Simulation summary

Within r2SCAN+rVV10, the reaction N-H* + SiH3(NSi2H6) → N-SiH3* + disilazane on amorphous Si3N4 with 4.3 NH2 and 4.3 NH per nm² (1.16 nm² cell) (remark: one patch of a glass that a learned potential made; the slab has a lower form) is found to have a H-N distance at the transition state (a bond that the reaction forms) of 1.62 Å, a Si-N distance at the transition state (a bond that the reaction forms) of 1.80 Å, a N-H distance at the transition state (a bond that the reaction breaks) of 1.09 Å and a lower bound on the transition state's imaginary frequency of 157 cm-1.
Within r2SCAN+rVV10, the reaction BuCN → C5H8N* + H* (by C-H scission, with the H going to the surface's N; BuCN = pentanenitrile) on TiN (100), bare (A = 1.16 nm² per cell) is found to have a H-N distance at the transition state (a bond that the reaction forms) of 1.32 Å, a C-H distance at the transition state (a bond that the reaction breaks) of 1.42 Å and a lower bound on the transition state's imaginary frequency of 1232 cm-1.